First-principles data

## WTeO$_{6}$ (space group No. 148)
r²SCAN results
averaged LO-phonon energy E$_{LO}$: 79 meV

## CdBeS2 (space group I-42d)
r²SCAN results
averaged LO-phonon energy E$_{LO}$: 44 meV